Compound & Case & Functional & e²qQ/h (⁹¹Zr) [MHz] & Voronoi spin population of the atom [electrons] \\
\hline
baddeleyite (zirconium oxide) & Ta–Sc complex (TaZr–ScZr), charge +1, spin 1/2, about C1 symmetry, nucleus: Zr with 7 O at 2.06 to 2.23 Å, 2.2 Å from the atom with the most spin & DD-PBE0 on HSE06 geometries & -26.2 & -0.012 \\